As1 Sb1 Sn3 in P3m1 by r2SCAN+rVV10 => volume 26.9 Å³ per atom
Co4 Mn1 V3 in Im-3m by r2SCAN+rVV10 => volume 11.8 Å³ per atom